Simulation summary

TiRu$_{3}$ [#221] by hybrid DFT (HSE06) => near-Fermi-level density of states (DOS, window half-width ≈ 0.2 eV) 0.860 states/eV per atom, Fermi velocity averaged over the Fermi surface 5.873 10⁵ m/s